Calculated properties

According to r2SCAN+rVV10, bare Ag(111) following sulfur adsorption, 1.2 × 10¹⁴ cm⁻² S added (0.86 nm² cell) (remark: from a provisional projection) has an average ICOHP between an added S atom in an fcc hollow and its 3 bonded Ag neighbors of -1.93 eV and an ICOBI_avg(S–Ag) for fcc-hollow S adatoms each bound to 3 Ag of 0.34.